rev-vdW-DF2 gives AlHMe2 adsorbed on bare Co(0001) (coverage 1.19 per nm², reacted: split into AlCH3 (on Co), H (on Co) and CH3 (on Co), 1 Al-H and 1 Al-C bonds opened) (remark: the same calculation in r2SCAN+rVV10 missed its lab check; counts from the monomer, though the vapour can be largely dimers) a reactive adsorption energy relative to the gas-phase molecule (negative = exothermic) of -2.70 eV.